When cubic V3P (Pm-3n) is calculated with HSE06 hybrid DFT, the longitudinal speed of sound in a polycrystal is 8.234 km/s, the transverse speed of sound in a polycrystal is 4.774 km/s and the elastic Debye temperature is 689.2 K.